First-principles data

* SnSSe, sheet: MS2 ionization energy 6.4 eV
* LiMg [P-6m2]: MEAM (force field) wavenumber of the lowest-lying optical phonon at the Brillouin zone centre (negative if imaginary) 100.8 cm^-1
* GeZrBi2Br2, sheet: vdW-DF-cx (remark: doubtful: it includes the strain energy of another functional's geometry) formation enthalpy -0.4 eV per atom
* rhombohedral SnSi4C5 [R3m, #160]: GFN1-xTB (tight binding) elastic stiffness constant C13 81.37 GPa, elastic stiffness constant C33 421.1 GPa, elastic stiffness constant C44 93.31 GPa, ν (Hill average) 0.246, Vickers hardness predicted by an empirical model 18.44 GPa, aggregate compressional wave velocity VP 9.343 km s⁻¹